Q: What does DFT (PBEsol) give for HfZrGe2O8 (P2) (+3.38% shear strain between [010] and [001])?
A: The total energy per atom referenced to zero strain is 1.226 meV per atom and the tangential stress is 1.058 GPa.